CuZnGa4 (I4/mcm); r2SCAN; formation energy per atom: -0.01 eV/atom
tetragonal SrV4O9 (P4/n, No. 85); r2SCAN+U; formation energy per atom: -2.65 eV/atom